DFT results

[LAK with a full core hole on r²SCAN geometries] amorphous oxide of In and Ga in the atomic ratio 1:5, O atom (neighbours Ga at 1.85 Å (which has 4 O), Ga at 1.86 Å (4 O), In at 2.16 Å (5 O)), defect-free, quenched sample 2, 1 eV broadening, energy scale calibrated to ZnO's measured peak (remark: such values missed their lab check; a learned potential made the glass): O K-edge absorption onset at a cross section of 0.25 Mb = 532.58 eV, centroid energy of the O K-edge absorption spectrum between 528 and 548 eV = 538.62 eV, O K-edge XANES peak energy (peak 1 of 4) = 534.3 eV, O K-edge NEXAFS peak energy (2nd peak out of 4) = 537.9 eV, energy position of peak 3 of 4 in the O K-edge absorption spectrum = 540.9 eV, O K-edge XAS peak position (4th of 4 peaks) = 546.6 eV
[r²SCAN with half a core hole] amorphous In-Ga-Zn-O (In:Ga:Zn = 2:2:1), O atom (neighbours Ga at 1.83 Å (which has 4 O), Zn at 1.92 Å (4 O), In at 2.07 Å (5 O)), defect-free, quenched sample 7, 1 eV broadening, energy scale calibrated to ZnO's measured peak (remark: such values missed their lab check; a learned potential made the glass): O K-edge absorption onset at a cross section of 0.25 Mb = 531.94 eV, centroid energy of the O K-edge absorption spectrum between 528 and 548 eV = 538.97 eV, O K-edge XANES peak energy (peak 1 of 2) = 537.9 eV, O K-edge NEXAFS peak energy (2nd peak out of 2) = 542.3 eV
[r²SCAN with half a core hole] amorphous In-Ga-Zn oxide (In:Ga:Zn = 2:3:1), O atom (of a hydroxyl; neighbours In at 2.14 Å (which has 5 O), In at 2.37 Å (6 O), In at 2.43 Å (5 O); H at 0.986 Å; 0.99 Å from the defect) at interstitial H (charge +1; as a hydroxyl; nearest metals In at 2.5 Å, In at 2.6 Å, In at 2.8 Å, In at 2.9 Å and Ga at 3.1 Å), 1 eV broadening, energy scale calibrated to ZnO's measured peak (remark: such values missed their lab check; a learned potential made the glass): O K-edge absorption onset at a cross section of 0.25 Mb = 533.09 eV, centroid energy of the O K-edge absorption spectrum between 528 and 548 eV = 539.50 eV, O K-edge XANES peak energy (peak 1 of 2) = 534.6 eV, O K-edge NEXAFS peak energy (2nd peak out of 2) = 538.5 eV
[r²SCAN with a full core hole] amorphous InGaZnO4 of low density (5.24 g/cm³), O atom (neighbours Zn at 1.95 Å (which has 4 O), Zn at 1.98 Å (4 O), In at 2.09 Å (5 O), In at 2.24 Å (6 O)), defect-free, quenched sample 6, 1 eV broadening, energy scale calibrated to ZnO's measured peak (remark: such values missed their lab check; a learned potential made the glass): O K-edge absorption onset at a cross section of 0.25 Mb = 531.87 eV, centroid energy of the O K-edge absorption spectrum between 528 and 548 eV = 538.54 eV, O K-edge XANES peak energy (peak 1 of 2) = 534.8 eV, O K-edge NEXAFS peak energy (2nd peak out of 2) = 538.2 eV
[LAK with a full core hole on r²SCAN geometries] amorphous oxide of Ga and Zn in the atomic ratio 1:5, O atom (neighbours Zn at 1.91 Å (which has 4 O), Zn at 1.92 Å (4 O), Zn at 2.06 Å (4 O), Zn at 2.08 Å (5 O)), defect-free, quenched sample 5, 1 eV broadening, energy scale calibrated to ZnO's measured peak (remark: such values missed their lab check; a learned potential made the glass): O K-edge absorption onset at a cross section of 0.25 Mb = 531.76 eV, centroid energy of the O K-edge absorption spectrum between 528 and 548 eV = 538.51 eV, O K-edge XANES peak energy (peak 1 of 2) = 536.9 eV, O K-edge NEXAFS peak energy (2nd peak out of 2) = 539.2 eV
[r²SCAN with a full core hole] am-Ga2O3, O atom (neighbours Ga at 1.82 Å (which has 5 O), Ga at 1.90 Å (5 O), Ga at 1.95 Å (5 O)), defect-free, quenched sample 3, 1 eV broadening, energy scale calibrated to ZnO's measured peak (remark: such values missed their lab check; a learned potential made the glass): O K-edge absorption onset at a cross section of 0.25 Mb = 532.31 eV, centroid energy of the O K-edge absorption spectrum between 528 and 548 eV = 539.22 eV, O K-edge XANES peak energy (peak 1 of 3) = 534.5 eV, O K-edge NEXAFS peak energy (2nd peak out of 3) = 540.4 eV, energy position of peak 3 of 3 in the O K-edge absorption spectrum = 544.6 eV
[r²SCAN with a full core hole] amorphous oxide of In and Ga in the atomic ratio 1:2, O atom (neighbours Ga at 1.82 Å (which has 5 O), Ga at 1.89 Å (5 O), Ga at 2.04 Å (5 O)), defect-free, quenched sample 3, 1 eV broadening, energy scale calibrated to ZnO's measured peak (remark: such values missed their lab check; a learned potential made the glass): O K-edge absorption onset at a cross section of 0.25 Mb = 532.77 eV, centroid energy of the O K-edge absorption spectrum between 528 and 548 eV = 538.98 eV, O K-edge XANES peak energy (peak 1 of 2) = 534.8 eV, O K-edge NEXAFS peak energy (2nd peak out of 2) = 538.1 eV
[r²SCAN with half a core hole] amorphous In-Ga-Zn-O (In:Ga:Zn = 1:3:2), O atom (neighbours Zn at 1.99 Å (which has 4 O), Zn at 2.03 Å (4 O), Zn at 2.05 Å (4 O), In at 2.11 Å (5 O)), defect-free, quenched sample 5, 1 eV broadening, energy scale calibrated to ZnO's measured peak (remark: such values missed their lab check; a learned potential made the glass): O K-edge absorption onset at a cross section of 0.25 Mb = 531.54 eV, centroid energy of the O K-edge absorption spectrum between 528 and 548 eV = 538.65 eV, O K-edge XANES peak energy (peak 1 of 3) = 533.9 eV, O K-edge NEXAFS peak energy (2nd peak out of 3) = 536.6 eV, energy position of peak 3 of 3 in the O K-edge absorption spectrum = 543.7 eV
[LAK with a full core hole on r²SCAN geometries] amorphous In-Ga-Zn oxide (In:Ga:Zn = 3:2:1), O atom (neighbours Ga at 1.82 Å (which has 4 O), Zn at 1.97 Å (5 O), In at 2.13 Å (6 O)), defect-free, quenched sample 2, 1 eV broadening, energy scale calibrated to ZnO's measured peak (remark: such values missed their lab check; a learned potential made the glass): O K-edge absorption onset at a cross section of 0.25 Mb = 532.06 eV, centroid energy of the O K-edge absorption spectrum between 528 and 548 eV = 538.29 eV, O K-edge XANES peak energy (peak 1 of 2) = 534.7 eV, O K-edge NEXAFS peak energy (2nd peak out of 2) = 538.0 eV
[LAK with a full core hole on r²SCAN geometries] amorphous Ga-Zn oxide (Ga:Zn = 1:1), O atom (of those within 4 Å) whose 1s level changes most at an O vacancy (charge +2) (remark: such values missed their lab check; a learned potential made the glass; most sites include a lasting rearrangement of the glass): O K-edge XAS onset energy averaged over 36 sites (at a cross section of 0.25 Mb, broadened by 1 eV, aligned to the experimental ZnO peak) = 532.33 eV, minimum O K-edge absorption onset over 36 sites (cross-section threshold 0.25 Mb, 1 eV broadening, calibrated to the measured ZnO peak) = 531.25 eV, onset energy E_onset of the O K absorption edge at 0.25 Mb (largest of 36 site values, 1 eV broadening, calibrated against the measured ZnO peak) = 533.20 eV, 1σ dispersion in the onset position of the oxygen K absorption edge over 36 sites = 0.49 eV, O K-edge absorption onset averaged over the 12 sites bonded to 2 Ga and 1 Zn (0.25 Mb threshold, 1 eV broadening, calibrated to the measured ZnO peak) = 532.28 eV, O K-edge absorption onset averaged over the 3 sites bonded to 2 Ga and 2 Zn (0.25 Mb threshold, 1 eV broadening, calibrated to the measured ZnO peak) = 532.51 eV
[r²SCAN with half a core hole] amorphous In-Ga oxide (In:Ga = 1:1), O atom (neighbours Ga at 1.84 Å (which has 4 O), In at 2.08 Å (5 O), In at 2.14 Å (5 O); 3.66 Å from the defect) at an O vacancy (charge +2; the missing O was bonded to 1 In and 2 Ga; nearest metals Ga at 1.7 Å, Ga at 1.8 Å, In at 2.1 Å, Ga at 2.9 Å and Ga at 3.2 Å), 1 eV broadening, energy scale calibrated to ZnO's measured peak (remark: such values missed their lab check; a learned potential made the glass; includes a lasting rearrangement of the glass): O K-edge absorption onset at a cross section of 0.25 Mb = 531.93 eV, centroid energy of the O K-edge absorption spectrum between 528 and 548 eV = 538.73 eV, O K-edge XANES peak energy (peak 1 of 3) = 533.5 eV, O K-edge NEXAFS peak energy (2nd peak out of 3) = 536.0 eV, energy position of peak 3 of 3 in the O K-edge absorption spectrum = 539.8 eV
[r²SCAN with half a core hole] amorphous In-Ga oxide (In:Ga = 2:1), O atom (neighbours Ga at 1.91 Å (which has 4 O), Ga at 1.97 Å (5 O), In at 2.23 Å (5 O), In at 2.26 Å (5 O); 2.9 Å from the defect) at an O vacancy (charge +2; the missing O was bonded to 2 In and 1 Ga; nearest metals Ga at 1.8 Å, In at 2.5 Å, In at 2.6 Å, In at 2.9 Å and In at 3.4 Å), 1 eV broadening, energy scale calibrated to ZnO's measured peak (remark: such values missed their lab check; a learned potential made the glass; includes a lasting rearrangement of the glass): O K-edge absorption onset at a cross section of 0.25 Mb = 532.26 eV, centroid energy of the O K-edge absorption spectrum between 528 and 548 eV = 539.10 eV, O K-edge XANES peak energy (peak 1 of 4) = 534.9 eV, O K-edge NEXAFS peak energy (2nd peak out of 4) = 538.3 eV, energy position of peak 3 of 4 in the O K-edge absorption spectrum = 540.8 eV, O K-edge XAS peak position (4th of 4 peaks) = 543.5 eV
[LAK with a full core hole on r²SCAN geometries] amorphous In-Ga-Zn oxide (In:Ga:Zn = 1:3:6), random O atom, defect-free (remark: such values missed their lab check; a learned potential made the glass): O K-edge absorption onset averaged over the 6 sites bonded to 1 In and 3 Zn (0.25 Mb threshold, 1 eV broadening, calibrated to the measured ZnO peak) = 531.85 eV, mean O K-edge NEXAFS onset of the 3 sites having 4 Zn as bonded neighbours (threshold of 0.25 Mb, spectra broadened by 1 eV and calibrated to the experimental peak of ZnO) = 532.12 eV, centre of gravity of the oxygen K-edge absorption spectrum over 528–548 eV, with 1 eV broadening and calibration to the measured peak of ZnO, averaged across 64 sites = 538.54 eV, center of gravity of the O K-edge absorption spectrum between 528 and 548 eV (broadened by 1 eV, calibrated against the measured peak of ZnO, lowest of 64 sites) = 538.06 eV, highest of 64 site-resolved oxygen K-edge absorption centroids (taken from 528 to 548 eV, spectra broadened by 1 eV and calibrated to the experimental ZnO peak) = 539.11 eV, site-to-site variation (1σ) in the O K-edge XAS centroid energy across 64 sites = 0.20 eV
[r²SCAN with half a core hole] amorphous oxide of Ga and Zn in the atomic ratio 2:1, O atom (neighbours Ga at 1.83 Å (which has 4 O), Ga at 1.84 Å (5 O), Zn at 2.02 Å (4 O)), defect-free, quenched sample 4, 1 eV broadening, energy scale calibrated to ZnO's measured peak (remark: such values missed their lab check; a learned potential made the glass): O K-edge absorption onset at a cross section of 0.25 Mb = 532.96 eV, centroid energy of the O K-edge absorption spectrum between 528 and 548 eV = 539.05 eV, O K-edge XANES peak energy (peak 1 of 2) = 537.0 eV, O K-edge NEXAFS peak energy (2nd peak out of 2) = 547.3 eV
[r²SCAN with half a core hole] amorphous In-Ga-Zn-O (In:Ga:Zn = 1:1:2), O atom (neighbours Zn at 1.98 Å (which has 4 O), Zn at 2.00 Å (4 O), In at 2.15 Å (5 O), In at 2.25 Å (6 O); 2.56 Å from the defect) at an O vacancy (charge 0; the missing O was bonded to 1 In and 2 Zn; nearest metals Zn at 1.6 Å, Zn at 1.6 Å, In at 2.1 Å, Zn at 2.8 Å and In at 3.0 Å), 1 eV broadening, energy scale calibrated to ZnO's measured peak (remark: such values missed their lab check; a learned potential made the glass): O K-edge absorption onset at a cross section of 0.25 Mb = 531.00 eV, centroid energy of the O K-edge absorption spectrum between 528 and 548 eV = 538.54 eV, O K-edge XANES peak energy (peak 1 of 2) = 533.7 eV, O K-edge NEXAFS peak energy (2nd peak out of 2) = 538.5 eV
[r²SCAN with half a core hole] amorphous In-Ga-Zn oxide (In:Ga:Zn = 10:1:1), O atom (neighbours In at 2.05 Å (which has 4 O), Zn at 2.08 Å (5 O), In at 2.20 Å (6 O), In at 2.26 Å (6 O); 1.77 Å from the defect) at an O vacancy (charge +2; the missing O was bonded to 4 In; nearest metals In at 2.0 Å, In at 2.2 Å, In at 2.3 Å, In at 2.3 Å and Ga at 3.4 Å), 1 eV broadening, energy scale calibrated to ZnO's measured peak (remark: such values missed their lab check; a learned potential made the glass): O K-edge absorption onset at a cross section of 0.25 Mb = 531.22 eV, centroid energy of the O K-edge absorption spectrum between 528 and 548 eV = 538.40 eV, O K-edge XANES peak energy (peak 1 of 3) = 533.6 eV, O K-edge NEXAFS peak energy (2nd peak out of 3) = 537.6 eV, energy position of peak 3 of 3 in the O K-edge absorption spectrum = 546.9 eV
[r²SCAN with half a core hole] amorphous oxide of Ga and Zn in the atomic ratio 1:2, O atom (of a hydroxyl; neighbours Zn at 1.96 Å (which has 4 O), Zn at 2.02 Å (4 O), Zn at 2.27 Å (4 O); H at 0.990 Å; 0.99 Å from the defect) at interstitial H (charge +1; as a hydroxyl; nearest metals Zn at 2.3 Å, Zn at 2.5 Å, Ga at 2.6 Å, Zn at 2.8 Å and Ga at 2.9 Å), 1 eV broadening, energy scale calibrated to ZnO's measured peak (remark: such values missed their lab check; a learned potential made the glass; includes a lasting rearrangement of the glass): O K-edge absorption onset at a cross section of 0.25 Mb = 533.57 eV, centroid energy of the O K-edge absorption spectrum between 528 and 548 eV = 540.18 eV, O K-edge absorption peak energy (single peak) = 540.5 eV